amorphous InGaZnO4 (cooled at 270 K/ps), O atom (bonded to 1 In and 2 Ga; 2.84 Å from the defect) at interstitial H (charge +1; as a hydroxyl; nearest metals Ga at 2.5 Å, Zn at 2.5 Å, Ga at 2.7 Å, Ga at 3.4 Å and In at 3.4 Å); HSE06 on r2SCAN geometries (remark: such values missed their lab check; a learned potential made the glass); C_Q (e²qQ/h) of ¹⁷O: 5.42 MHz